First-principles data

| Compound | Space group | Functional | Unit-cell edge length a [angstrom] | Lattice constant c [angstrom] |
|---|---|---|---|---|
| ordered KNaS0.5Se0.5 | P4mm | HSE06 | 4.665 | 7.590 |